Within vdW-DF-cx, Sr2ZrNbO6 (P4/mmm) is found to have an electronic DOS in a window of about ±0.2 eV centered on the Fermi energy of 0.213 states/eV per atom. SnPbSi (Cm) was studied in DFT-PBEsol, where its electronic DOS in a window of about ±0.2 eV centered on the Fermi energy equals 0.127 states/eV per atom.